Relaxed structures from a DFT study of a Si vacancy near the interface of SiO2 on Si0.75Ge0.25(001) strained to Si

They can include metastable forms and reference structures, such as a clean host or a free molecule. Learned potentials proposed many of the starting structures, and made any amorphous part.

A periodic cell (Ge20H6O69Si112, charge -2), relaxed in r2SCAN:
207
Lattice="10.8886 0 0 0 10.8886 0 0.5327 0.1803 30.2467" pbc="T T T"
O 2.828 8.198 0.132
O 8.333 2.712 0.244
Si 1.669 7.11 0.599
Si 3.949 9.322 0.619
Si 1.301 1.29 0.704
Si 4.434 4.117 0.651
Si 9.169 9.112 0.75
Si 7.26 1.569 0.775
Si 9.445 3.779 0.847
Si 7.479 7.383 0.758
Si 2.827 5.413 1.837
Si 5.597 8.205 1.931
Si 2.839 0.039 1.964
Si 8.336 5.527 1.974
Si 0.118 8.209 1.973
Si 5.703 2.772 2.07
Si 8.307 10.851 2.097
Si 0.052 2.597 2.176
Si 4.23 1.399 3.324
Si 1.517 4.063 3.309
Si 4.221 6.774 3.253
Si 1.491 9.555 3.35
Si 7.02 4.153 3.411
Si 9.723 6.804 3.376
Si 6.869 9.547 3.406
Si 9.626 1.272 3.528
Si 2.892 2.756 4.706
Ge 5.548 5.448 4.749
Si 2.889 8.166 4.654
Si 8.319 8.184 4.707
Si 8.328 2.752 4.788
Ge 0.162 5.403 4.757
Ge 0.141 10.816 4.849
Ge 5.524 10.907 4.788
Ge 1.543 1.392 6.15
Ge 1.559 6.823 6.131
Ge 6.971 6.84 6.142
Si 4.175 9.492 6.139
Ge 6.947 1.402 6.181
Si 4.207 4.07 6.158
Si 9.685 4.052 6.179
Si 9.632 9.463 6.199
Si 2.89 5.437 7.546
Si 8.328 5.427 7.517
Si 0.14 8.137 7.542
Si 5.569 8.19 7.524
Si 2.863 10.863 7.53
Si 8.305 10.869 7.548
Si 0.147 2.716 7.555
Si 5.565 2.751 7.555
Si 4.204 1.364 8.874
Si 9.658 1.351 8.903
Si 1.524 4.063 8.896
Si 6.973 4.085 8.894
Si 4.239 6.823 8.903
Si 9.67 6.777 8.895
Si 1.51 9.499 8.894
Si 6.93 9.524 8.91
Si 8.307 8.143 10.237
Si 2.89 2.721 10.262
Si 8.329 2.74 10.267
Ge 11.024 5.389 10.293
Ge 5.613 5.451 10.296
Si 2.907 8.193 10.278
Ge 10.988 10.818 10.287
Ge 5.532 10.898 10.291
Ge 1.537 1.325 11.648
Ge 6.939 1.408 11.681
Si 9.653 4.043 11.712
Si 4.243 4.06 11.658
Ge 1.541 6.814 11.661
Ge 7.012 6.817 11.747
Si 9.61 9.437 11.672
Si 4.224 9.522 11.737
Si 11.037 2.662 13.016
Si 2.954 5.444 13.024
Si 10.919 8.027 13.038
Si 8.211 10.793 12.994
Si 5.578 2.789 13.11
Si 8.421 5.458 13.146
Si 5.687 8.279 13.111
Si 2.822 10.846 13.117
Si 9.616 1.237 14.254
Si 1.553 4.054 14.294
Si 4.192 1.395 14.426
Si 4.304 6.889 14.363
Si 1.35 9.42 14.358
Si 6.989 4.146 14.488
Si 9.533 6.936 14.615
Si 7.079 9.492 14.618
Si 10.521 10.422 15.627
Si 8.302 2.565 15.666
Ge 11.033 5.354 15.675
Si 2.771 8.101 15.679
Si 2.984 2.898 15.754
Ge 5.488 10.884 15.817
Ge 5.832 5.8 15.874
Si 8.71 9.209 16.753
O 0.33 0.302 16.912
Si 10.039 3.538 16.858
O 2.169 2.163 17.003
Si 4.185 4.53 16.991
Si 1.756 6.455 17.024
Si 7.196 1.039 17.107
Si 3.912 9.572 17.067
Si 0.631 1.81 17.404
Ge 7.066 7.379 17.48
O 8.124 10.634 17.512
O 2.967 5.479 17.584
H 2.953 10.476 17.762
O 9.745 8.666 18.017
O 4.928 3.792 18.249
H 9.62 3.94 18.216
O 1.023 7.098 18.333
O 6.812 1.918 18.454
Si 5.314 8.55 18.605
Si 10.483 7.563 18.926
O 0.484 1.72 19.014
Si 6.252 3.32 19.04
O 7.412 4.456 19.084
O 9.542 6.245 19.146
Si 7.928 6.002 19.314
O 5.849 9.859 19.493
O 4.684 7.536 19.768
O 10.871 8.177 20.389
Si 10.861 1.326 20.462
O 5.741 3.073 20.554
O 9.241 1.194 20.687
O 7.733 6.281 20.941
O 0.586 10.762 20.87
Si 5.553 10.403 20.979
O 4.54 0.769 21.069
O 3.149 2.942 21.267
O 0.49 2.518 21.404
Si 4.526 7.653 21.368
Si 10.804 9.395 21.42
Si 4.629 2.338 21.451
O 6.94 10.933 21.616
O 3.01 7.213 21.748
Si 8.518 0.242 21.792
O 1.517 4.911 21.823
O 4.872 9.181 21.819
O 9.237 9.683 21.759
Si 1.748 3.296 22.01
O 5.513 6.676 22.198
Si 7.013 6.106 22.367
Si 2.321 6.053 22.63
O 6.979 4.548 22.847
O 0.682 9.043 22.8
O 5.156 2.563 22.979
O 8.757 0.899 23.254
O 3.499 5.242 23.395
O 1.742 2.796 23.545
O 7.726 6.954 23.568
Si 6.198 3.494 23.795
O 1.381 6.717 23.764
Si 0.646 8.113 24.105
H 2.25 3.268 24.209
O 10.024 7.788 24.523
O 7.208 2.535 24.613
Si 8.113 1.198 24.689
O 5.385 4.349 24.914
Si 3.981 5.13 24.917
Si 8.581 7.224 24.909
O 7.212 10.804 25.159
O 1.374 8.845 25.339
O 2.817 4.247 25.631
O 4.124 6.598 25.554
O 9.344 1.476 25.708
O 8.742 5.821 25.724
O 7.919 8.345 25.892
O 5.419 8.889 26.005
Si 6.892 9.569 26.163
H 2.888 10.685 26.155
O 0.763 2.739 26.429
Si 2.131 9.512 26.599
Si 4.526 7.698 26.666
Si 10.149 2.264 26.858
Si 2.05 3.596 26.893
O 9.329 3.627 27.209
Si 8.96 5.211 27.206
O 3.171 8.4 27.214
O 3.115 2.626 27.623
O 5.269 4.19 27.661
O 1.041 9.98 27.704
O 6.964 10.204 27.661
O 5.354 6.879 27.809
O 1.645 4.819 27.854
O 10.177 6.04 27.918
O 5.396 1.471 27.956
O 7.581 5.411 28.019
O 10.317 1.209 28.084
Si 4.584 2.837 28.262
Si 6.005 5.484 28.338
Si 6.168 0.252 28.718
Si 0.568 5.56 28.801
Si 11.022 10.796 28.768
O 9.937 9.776 29.416
O 1.354 6.774 29.519
O 5.103 10.21 29.512
H 7.741 7.33 29.566
O 7.221 0.954 29.711
O 4.471 3.115 29.852
O 10.906 4.474 29.85
O 5.789 5.377 29.945
O 1.022 0.383 30.023
H 2.378 2.461 30.02

A periodic cell (Ge20H6O69Si112, charge -2), relaxed in r2SCAN:
207
Lattice="10.8886 0 0 0 10.8886 0 0.5327 0.1803 30.2467" pbc="T T T"
O 2.827 8.205 0.149
O 8.33 2.72 0.252
Si 4.426 4.118 0.63
Si 1.665 7.116 0.602
Si 3.949 9.328 0.622
Si 1.299 1.292 0.703
Si 9.168 9.125 0.741
Si 7.258 1.575 0.774
Si 9.445 3.788 0.846
Si 7.473 7.396 0.756
Si 2.822 5.414 1.835
Si 5.593 8.209 1.938
Si 2.837 0.046 1.967
Si 8.327 5.537 1.971
Si 0.11 8.216 1.974
Si 5.693 2.78 2.062
Si 8.302 10.857 2.099
Si 0.045 2.599 2.178
Si 4.222 1.41 3.324
Si 1.506 4.07 3.309
Si 4.211 6.777 3.255
Si 1.482 9.564 3.349
Si 7.006 4.163 3.404
Si 9.71 6.815 3.377
Si 6.86 9.556 3.408
Si 9.616 1.279 3.532
Si 2.879 2.762 4.708
Si 2.876 8.172 4.655
Si 8.305 8.192 4.713
Si 8.311 2.762 4.786
Ge 0.145 5.411 4.756
Ge 5.534 5.452 4.752
Ge 5.511 10.915 4.788
Ge 0.13 10.819 4.85
Ge 1.537 6.834 6.133
Ge 6.952 6.847 6.146
Si 4.158 9.503 6.141
Ge 1.524 1.4 6.151
Ge 6.926 1.416 6.181
Si 4.188 4.077 6.162
Si 9.664 4.064 6.181
Si 9.617 9.472 6.203
Si 2.864 5.443 7.547
Si 8.305 5.434 7.526
Si 5.552 8.201 7.527
Si 2.839 10.87 7.534
Si 8.295 10.893 7.544
Si 11.016 2.729 7.556
Si 5.537 2.753 7.563
Si 11.004 8.139 7.552
Si 4.166 1.375 8.887
Si 9.641 1.373 8.915
Si 1.496 4.072 8.905
Si 6.944 4.09 8.899
Si 4.207 6.834 8.898
Si 9.648 6.772 8.913
Si 1.478 9.511 8.899
Si 6.922 9.547 8.894
Si 8.298 8.178 10.226
Si 2.839 2.725 10.284
Si 8.305 2.758 10.283
Ge 5.563 5.444 10.288
Ge 10.997 5.381 10.323
Si 2.864 8.191 10.275
Ge 5.514 10.9 10.275
Ge 10.979 10.852 10.303
Ge 1.509 1.339 11.714
Ge 6.9 1.425 11.67
Si 4.188 4.069 11.672
Ge 1.511 6.817 11.688
Ge 6.965 6.851 11.686
Si 9.611 9.452 11.677
Si 4.167 9.552 11.7
Si 9.64 4.021 11.766
Si 5.543 8.215 13.038
Si 8.2 10.823 12.962
Si 10.975 2.607 13.141
Si 5.536 2.8 13.102
Si 2.897 5.435 13.066
Si 8.341 5.495 13.086
Si 11.044 8.193 13.071
Si 2.797 10.817 13.146
Si 9.47 1.214 14.396
Si 4.184 1.383 14.427
Si 1.502 4.051 14.366
Si 6.879 4.266 14.425
Si 4.188 6.918 14.419
Si 6.901 9.524 14.438
Si 9.701 6.845 14.479
Si 1.231 9.669 14.505
Si 8.198 2.768 15.582
Si 2.661 8.198 15.688
Si 2.912 2.814 15.795
Ge 11.029 5.344 15.832
Si 8.546 8.448 15.798
Ge 5.722 5.796 15.888
Ge 5.506 10.901 15.865
Si 9.607 10.598 16.277
O 2.034 1.927 16.886
Si 9.981 3.473 16.905
Si 7.172 1.276 17.037
Si 4.104 4.495 17.035
O 10.96 0.135 17.094
Si 1.736 6.544 17.132
Si 3.939 9.544 17.094
O 8.388 0.216 17.317
Si 0.535 1.656 17.466
Ge 7.129 7.297 17.465
O 2.927 5.501 17.585
H 3.063 10.468 17.865
H 9.537 3.844 18.261
O 4.881 3.875 18.323
O 6.739 2.005 18.434
O 1.083 7.116 18.497
Si 5.426 8.564 18.579
O 0.54 1.694 19.069
Si 6.222 3.394 19.083
O 7.405 4.506 19.082
O 9.658 6.161 19.205
Si 8.045 5.991 19.351
O 5.947 9.873 19.443
Si 10.733 7.37 19.523
O 10.171 8.87 19.542
O 4.888 7.475 19.705
Si 10.961 1.137 20.511
O 5.765 3.124 20.593
O 9.335 1.033 20.724
O 0.68 10.571 20.82
O 7.779 6.309 20.938
O 4.647 0.765 21.027
Si 5.633 10.378 20.955
O 11.239 7.48 21.081
O 3.194 2.893 21.291
Si 4.596 7.6 21.303
Si 10.794 9.147 21.266
O 0.584 2.334 21.47
Si 4.679 2.318 21.473
O 3.091 7.1 21.581
O 7.01 10.839 21.633
O 4.882 9.149 21.718
O 1.513 4.825 21.822
O 9.265 9.512 21.841
Si 8.607 10.97 21.83
Si 1.784 3.218 22.044
O 5.574 6.675 22.196
Si 7.071 6.112 22.38
Si 2.305 6.05 22.535
O 7.031 4.55 22.838
O 0.649 9.177 22.825
O 5.226 2.524 22.99
O 8.79 0.821 23.27
O 3.497 5.251 23.342
O 1.822 2.767 23.594
O 7.778 6.957 23.575
O 1.47 6.789 23.694
Si 6.247 3.493 23.79
Si 0.684 8.171 24.041
H 2.272 3.323 24.233
O 7.275 2.549 24.606
O 10.105 7.724 24.553
Si 8.154 1.188 24.684
O 5.393 4.353 24.875
Si 3.994 5.156 24.854
Si 8.645 7.229 24.912
O 7.224 10.832 25.198
O 1.405 8.84 25.338
O 4.174 6.616 25.504
O 2.835 4.304 25.628
O 9.381 1.475 25.71
O 8.732 5.819 25.741
O 7.976 8.364 25.884
O 5.462 8.888 26.002
Si 6.931 9.569 26.166
H 2.913 10.688 26.18
O 0.785 2.773 26.423
Si 4.556 7.696 26.636
Si 2.155 9.499 26.586
Si 10.181 2.272 26.852
Si 2.078 3.624 26.875
O 9.346 3.622 27.225
Si 8.975 5.206 27.211
O 3.207 8.392 27.206
O 3.142 2.638 27.592
O 5.318 4.171 27.654
O 1.076 9.958 27.723
O 6.987 10.18 27.684
O 5.376 6.864 27.784
O 1.679 4.817 27.882
O 10.196 6.035 27.92
O 5.407 1.456 27.957
O 10.367 1.216 28.081
O 7.612 5.407 28.058
Si 4.605 2.831 28.242
Si 6.027 5.479 28.327
Si 6.182 0.24 28.716
Si 0.585 5.56 28.801
Si 11.05 10.79 28.758
O 9.945 9.788 29.415
O 1.354 6.782 29.528
O 5.114 10.212 29.527
H 7.724 7.342 29.567
O 7.225 0.952 29.718
O 4.469 3.115 29.836
O 10.918 4.487 29.867
O 5.778 5.384 29.937
O 1.03 0.37 30.039
H 2.376 2.465 30.02

A periodic cell (Ge20H6O69Si112, charge -2), relaxed in r2SCAN:
207
Lattice="10.8886 0 0 0 10.8886 0 0.5327 0.1803 30.2467" pbc="T T T"
O 2.821 8.225 0.128
O 8.331 2.731 0.237
Si 1.674 7.136 0.622
Si 3.941 9.34 0.632
Si 1.303 1.305 0.728
Si 4.416 4.114 0.674
Si 7.262 1.594 0.792
Si 7.466 7.4 0.768
Si 9.154 9.117 0.756
Si 9.443 3.787 0.864
Si 2.813 5.425 1.844
Si 5.579 8.219 1.93
Si 2.839 0.053 1.974
Si 8.323 5.535 1.966
Si 0.098 8.222 1.981
Si 5.69 2.778 2.082
Si 8.294 10.857 2.096
Si 0.039 2.604 2.186
Si 4.198 6.795 3.247
Si 4.214 1.413 3.332
Si 1.5 4.073 3.305
Si 1.478 9.569 3.345
Si 7.006 4.17 3.403
Si 9.694 6.816 3.373
Si 6.849 9.555 3.398
Si 9.599 1.286 3.527
Si 2.86 8.173 4.64
Si 2.864 2.765 4.693
Ge 0.121 5.401 4.746
Ge 5.516 5.455 4.727
Si 8.281 8.185 4.686
Si 8.295 2.763 4.771
Ge 0.11 10.822 4.834
Ge 5.493 10.899 4.782
Ge 1.504 1.408 6.138
Si 4.171 4.085 6.134
Ge 1.515 6.834 6.112
Ge 6.923 6.847 6.134
Si 4.13 9.493 6.134
Ge 6.912 1.412 6.16
Si 9.637 4.057 6.172
Si 9.584 9.473 6.162
Si 10.979 2.72 7.54
Si 5.509 2.752 7.518
Si 2.84 5.434 7.516
Si 8.268 5.419 7.499
Si 10.964 8.149 7.5
Si 5.508 8.183 7.514
Si 2.81 10.862 7.506
Si 8.267 10.866 7.51
Si 4.147 1.376 8.833
Si 9.601 6.797 8.844
Si 9.613 1.335 8.876
Si 1.474 4.069 8.866
Si 6.922 4.056 8.865
Si 4.154 6.825 8.888
Si 1.437 9.506 8.853
Si 6.888 9.527 8.861
Si 2.815 2.703 10.226
Si 8.252 2.676 10.234
Ge 5.53 5.416 10.237
Ge 10.949 5.41 10.224
Si 2.781 8.188 10.249
Si 8.264 8.171 10.188
Ge 5.452 10.873 10.222
Ge 10.951 10.83 10.283
Si 4.15 4.042 11.609
Si 9.624 4 11.599
Ge 6.914 6.843 11.628
Ge 1.505 1.325 11.674
Ge 6.859 1.326 11.659
Ge 1.401 6.832 11.669
Si 9.564 9.443 11.659
Si 4.048 9.588 11.656
Si 2.831 5.428 12.95
Si 8.292 5.377 12.929
Si 5.46 8.246 12.919
Si 5.45 2.703 13.024
Si 10.988 2.692 12.987
Si 8.195 10.763 13.009
Si 10.88 8.139 13.108
Si 2.711 10.805 13.2
Si 9.543 1.329 14.224
Si 4.114 6.905 14.243
Si 1.516 4.057 14.298
Si 6.826 4.153 14.253
Si 9.541 6.688 14.427
Si 6.822 9.42 14.425
Si 4.15 1.353 14.468
Si 1.147 9.55 14.591
Si 8.245 2.785 15.456
Ge 5.792 5.857 15.563
Si 7.676 7.532 15.642
Ge 11.078 5.392 15.749
Si 2.75 8.183 15.693
Si 2.992 2.942 15.781
Ge 5.585 10.903 15.855
Si 10.06 10.715 15.961
Si 9.971 3.587 16.795
Si 7.413 1.19 16.902
O 8.664 0.108 16.985
O 0.349 0.406 16.969
Si 4.275 4.615 16.95
O 2.148 2.311 17.074
Si 1.819 6.545 17.084
Si 4.153 9.447 17.094
Si 0.61 1.925 17.452
O 3.053 5.548 17.578
Ge 7.823 7.664 18.024
H 3.284 10.265 17.998
O 5.131 3.898 18.149
H 9.459 3.977 18.116
O 6.991 1.95 18.326
O 1.072 7.141 18.414
O 9.487 8.35 18.511
Si 5.687 8.644 18.696
Si 6.364 3.288 18.998
O 0.435 1.881 19.06
Si 10.586 7.396 19.229
O 7.515 4.413 19.254
O 9.859 5.945 19.512
Si 8.218 5.843 19.563
O 5.905 10.033 19.561
O 5.067 7.534 19.772
O 5.753 2.926 20.446
Si 10.87 1.372 20.495
O 11.061 8.099 20.626
O 9.253 1.241 20.75
O 0.589 10.775 20.8
O 7.92 6.24 21.123
Si 5.587 10.441 21.088
O 4.512 0.74 21.226
O 3.187 2.973 21.225
Si 4.699 7.611 21.35
Si 4.647 2.336 21.451
O 0.542 2.501 21.486
Si 10.859 9.442 21.487
O 3.166 7.137 21.587
O 9.267 9.698 21.733
O 6.967 10.978 21.731
O 1.569 4.923 21.841
O 4.966 9.141 21.841
Si 8.557 0.263 21.851
Si 1.811 3.31 22.033
O 5.628 6.642 22.243
Si 7.12 6.096 22.507
Si 2.411 6.093 22.571
O 5.199 2.637 22.946
O 0.686 9.258 22.926
O 7.083 4.54 22.963
O 8.838 0.888 23.316
O 3.552 5.301 23.406
O 1.887 2.798 23.557
O 1.488 6.87 23.634
O 7.768 6.995 23.69
Si 6.227 3.489 23.85
Si 0.716 8.194 24.133
H 2.297 3.329 24.246
O 10.117 7.764 24.552
Si 8.152 1.18 24.739
O 7.198 2.482 24.65
O 5.385 4.338 24.945
Si 3.999 5.158 24.938
Si 8.675 7.242 25.005
O 7.274 10.77 25.184
O 1.452 8.84 25.401
O 2.802 4.301 25.628
O 4.159 6.613 25.588
O 9.364 1.489 25.761
O 8.805 5.819 25.779
O 8.043 8.368 25.995
O 5.511 8.854 26.016
Si 6.963 9.561 26.22
H 2.935 10.715 26.203
O 0.78 2.764 26.428
Si 4.586 7.704 26.703
Si 2.195 9.533 26.657
Si 10.185 2.275 26.903
Si 2.062 3.623 26.901
O 9.362 3.629 27.266
Si 8.995 5.211 27.268
O 3.253 8.435 27.258
O 3.14 2.647 27.596
O 5.295 4.199 27.679
O 6.987 10.222 27.699
O 5.399 6.879 27.844
O 1.092 9.986 27.75
O 1.66 4.832 27.877
O 5.401 1.479 27.959
O 10.199 6.057 27.967
O 10.377 1.218 28.115
O 7.607 5.404 28.059
Si 4.596 2.848 28.271
Si 6.032 5.48 28.38
Si 6.169 0.271 28.744
Si 0.594 5.571 28.841
Si 11.051 10.791 28.808
O 9.944 9.777 29.417
O 1.379 6.793 29.532
O 5.098 10.229 29.522
H 7.714 7.346 29.578
O 7.215 0.987 29.725
O 4.452 3.126 29.855
O 10.931 4.481 29.881
H 2.35 2.461 30.007
O 5.797 5.368 29.978
O 1.028 0.365 30.079

A periodic cell (Ge20H6O69Si112, charge -1, net moment 1 μB), relaxed in r2SCAN:
207
Lattice="10.8886 0 0 0 10.8886 0 0.5327 0.1803 30.2467" pbc="T T T"
O 2.828 8.211 0.138
O 8.33 2.727 0.246
Si 4.429 4.128 0.646
Si 1.669 7.122 0.603
Si 3.951 9.332 0.617
Si 1.305 1.29 0.694
Si 7.258 1.58 0.769
Si 9.448 3.787 0.849
Si 7.48 7.396 0.759
Si 9.173 9.124 0.75
Si 2.824 5.423 1.839
Si 5.597 8.215 1.932
Si 2.844 0.052 1.964
Si 8.338 5.54 1.974
Si 0.119 8.223 1.979
Si 5.701 2.786 2.066
Si 8.304 10.864 2.095
Si 0.049 2.594 2.172
Si 4.23 1.414 3.324
Si 1.511 4.069 3.305
Si 4.217 6.786 3.253
Si 7.017 4.168 3.406
Si 9.719 6.82 3.38
Si 1.492 9.572 3.35
Si 6.866 9.56 3.405
Si 9.619 1.283 3.531
Si 2.889 2.77 4.705
Ge 5.545 5.461 4.747
Si 2.888 8.182 4.655
Si 8.313 8.201 4.711
Ge 5.524 0.033 4.787
Si 8.322 2.77 4.787
Ge 0.158 5.414 4.755
Ge 0.139 10.83 4.848
Ge 1.532 1.412 6.149
Ge 1.551 6.839 6.128
Ge 6.961 6.854 6.144
Si 4.171 9.511 6.139
Ge 6.94 1.423 6.179
Si 4.202 4.086 6.156
Si 9.677 4.072 6.18
Si 9.628 9.483 6.2
Si 8.319 5.443 7.52
Si 2.884 5.455 7.542
Si 11.017 8.146 7.542
Si 5.565 8.211 7.527
Si 2.851 10.882 7.526
Si 8.313 10.906 7.544
Si 0.142 2.742 7.558
Si 5.554 2.765 7.557
Si 4.182 1.386 8.873
Si 9.662 1.386 8.919
Si 1.517 4.09 8.901
Si 6.968 4.095 8.895
Si 4.228 6.838 8.901
Si 9.661 6.786 8.905
Si 1.494 9.515 8.885
Si 6.941 9.554 8.889
Si 8.313 8.184 10.226
Si 2.867 2.743 10.271
Si 8.327 2.77 10.29
Ge 11.013 5.403 10.316
Ge 5.601 5.457 10.286
Si 2.879 8.205 10.269
Ge 10.999 10.849 10.292
Ge 5.536 10.919 10.257
Ge 1.523 1.356 11.683
Ge 6.921 1.424 11.666
Si 4.216 4.089 11.655
Ge 1.523 6.84 11.689
Ge 6.983 6.871 11.701
Si 4.214 9.544 11.676
Si 9.602 9.489 11.673
Si 9.661 4.057 11.765
Si 2.925 5.453 13.046
Si 8.16 10.79 12.988
Si 10.997 2.621 13.107
Si 5.568 2.817 13.084
Si 8.382 5.538 13.112
Si 10.98 8.174 13.068
Si 5.606 8.268 13.065
Si 2.899 10.89 13.091
Si 9.476 1.228 14.334
Si 1.578 4.01 14.317
Si 4.285 1.367 14.441
Si 6.93 4.264 14.403
Si 4.249 6.912 14.389
Si 1.495 9.494 14.356
Si 7.063 9.377 14.544
Si 9.724 6.861 14.576
Si 8.226 2.764 15.586
Si 2.992 2.797 15.762
Ge 11.122 5.309 15.759
Si 2.775 8.147 15.775
Ge 5.616 10.844 15.834
Ge 5.772 5.785 15.863
Si 9.663 10.627 16.219
Si 8.928 8.347 16.271
O 11.091 0.167 16.921
O 2.111 1.986 16.912
Si 10.03 3.497 16.852
Si 7.228 1.252 17.049
Si 4.201 4.439 16.981
Si 1.825 6.427 17.115
Si 4.011 9.591 17.112
O 8.513 0.266 17.325
Si 0.581 1.692 17.374
Ge 7.083 7.246 17.496
O 3.031 5.423 17.571
O 9.958 8.186 17.668
H 3.099 10.515 17.842
H 9.62 3.871 18.219
O 4.957 3.783 18.263
O 6.789 1.911 18.483
O 1.169 6.874 18.538
Si 5.417 8.551 18.626
Si 10.567 7.373 18.916
O 0.468 1.682 18.983
Si 6.249 3.308 19.093
O 7.442 4.4 19.138
O 9.6 6.101 19.249
Si 7.98 5.925 19.374
O 5.975 9.844 19.511
O 4.79 7.517 19.764
O 10.777 8.255 20.257
Si 10.85 1.332 20.452
O 5.724 3.079 20.592
O 9.232 1.205 20.688
O 0.574 10.772 20.872
O 4.554 0.756 21.025
O 7.727 6.267 20.965
Si 5.59 10.407 20.982
O 3.138 2.909 21.289
O 0.484 2.548 21.352
Si 4.563 7.646 21.364
Si 10.772 9.396 21.377
Si 4.618 2.312 21.475
O 3.042 7.2 21.706
O 6.94 10.972 21.659
Si 8.523 0.264 21.814
O 1.535 4.924 21.793
O 4.888 9.183 21.794
O 9.218 9.693 21.753
Si 1.733 3.308 22.002
O 5.529 6.686 22.229
Si 7.018 6.09 22.401
Si 2.352 6.051 22.61
O 0.664 8.968 22.72
O 6.962 4.53 22.86
O 5.153 2.519 22.998
O 8.792 0.912 23.27
O 3.518 5.227 23.375
O 1.676 2.823 23.538
O 7.75 6.936 23.584
Si 6.188 3.467 23.81
O 1.425 6.719 23.753
Si 0.66 8.105 24.074
H 2.167 3.294 24.216
O 10.05 7.769 24.525
O 7.212 2.522 24.624
Si 8.128 1.195 24.705
O 5.368 4.318 24.923
Si 3.976 5.122 24.909
Si 8.605 7.217 24.925
O 7.233 10.792 25.153
O 1.391 8.893 25.271
O 4.138 6.592 25.533
O 2.793 4.26 25.617
O 9.347 1.478 25.732
O 8.759 5.814 25.738
O 7.941 8.342 25.9
O 5.434 8.882 25.992
Si 6.904 9.563 26.162
H 2.892 10.709 26.153
O 0.758 2.753 26.436
Si 4.526 7.699 26.645
Si 2.13 9.526 26.563
Si 10.151 2.272 26.879
Si 2.046 3.61 26.894
O 9.325 3.628 27.239
Si 8.961 5.213 27.226
O 3.162 8.402 27.171
O 3.116 2.641 27.617
O 5.271 4.199 27.663
O 1.027 9.973 27.67
O 6.963 10.207 27.658
O 5.342 6.886 27.803
O 1.649 4.834 27.859
O 10.173 6.046 27.94
O 5.395 1.478 27.956
O 7.577 5.427 28.028
O 10.332 1.217 28.102
Si 4.585 2.845 28.26
Si 6 5.497 28.337
Si 6.169 0.259 28.713
Si 0.573 5.569 28.81
Si 11.038 10.791 28.757
O 9.952 9.781 29.42
O 1.355 6.787 29.527
O 5.106 10.219 29.514
H 7.739 7.342 29.568
O 7.222 0.961 29.709
O 4.468 3.124 29.851
O 10.921 4.482 29.865
O 5.778 5.394 29.946
O 1.063 0.365 30.004
H 2.374 2.478 30.024
